Computed values

- orthorhombic LiOH (Ama2, no. 40): DD-r2SCANH bandgap difference (lowest direct − fundamental, DD-r2SCANH) 0.00 eV
- rhombohedral BaSiO3 (R-3m, no. 166): DD-r2SCANH with spin-orbit coupling bandgap difference (lowest direct − fundamental, DD-r2SCANH) 0.27 eV
- monoclinic SrBeScF7 (P21/m, no. 11): DD-r2SCANH with spin-orbit coupling bandgap difference (lowest direct − fundamental, DD-r2SCANH) 0.13 eV
- hexagonal Y3CHSe2 (P63/mmc, no. 194): DD-r2SCANH with spin-orbit coupling bandgap difference (lowest direct − fundamental, DD-r2SCANH) 0.32 eV
- rhombohedral LuMg2TaO6 (R3, no. 146): DD-r2SCANH with spin-orbit coupling bandgap difference (lowest direct − fundamental, DD-r2SCANH) 0.06 eV
- tetragonal Si9O16(OH)4 (I-4, no. 82): DD-r2SCANH bandgap difference (lowest direct − fundamental, DD-r2SCANH) 0.08 eV
- orthorhombic MgSO4 (Cmcm, no. 63): DD-r2SCANH bandgap difference (lowest direct − fundamental, DD-r2SCANH) 0.09 eV
- tetragonal Li3CuO3 (P42/mnm, no. 136): DD-r2SCANH with spin-orbit coupling bandgap difference (lowest direct − fundamental, DD-r2SCANH) 0.16 eV
- hexagonal Na3As (P63/mmc, no. 194): DD-r2SCANH with spin-orbit coupling bandgap difference (lowest direct − fundamental, DD-r2SCANH) 0.00 eV
- rhombohedral Ba2Be2SnO6 (R-3m, no. 166): DD-r2SCANH with spin-orbit coupling bandgap difference (lowest direct − fundamental, DD-r2SCANH) 0.00 eV
- rhombohedral SrHf(BO3)2 (R-3, no. 148): DD-r2SCANH with spin-orbit coupling bandgap difference (lowest direct − fundamental, DD-r2SCANH) 0.11 eV
- orthorhombic RbNi(SeH)Se (Fmm2, no. 42): DD-r2SCANH with spin-orbit coupling bandgap difference (lowest direct − fundamental, DD-r2SCANH) 0.05 eV
- orthorhombic NaAgTe (Pnma, no. 62): DD-r2SCANH with spin-orbit coupling bandgap difference (lowest direct − fundamental, DD-r2SCANH) 0.00 eV
- Be2GeSiN4 (Pm): DD-r2SCANH with spin-orbit coupling bandgap difference (lowest direct − fundamental, DD-r2SCANH) 0.00 eV
- trigonal BeHfN2 (P3m1, no. 156): DD-r2SCANH with spin-orbit coupling bandgap difference (lowest direct − fundamental, DD-r2SCANH) 0.78 eV
- PbSiO3 (P212121): DD-r2SCANH with spin-orbit coupling bandgap difference (lowest direct − fundamental, DD-r2SCANH) 0.18 eV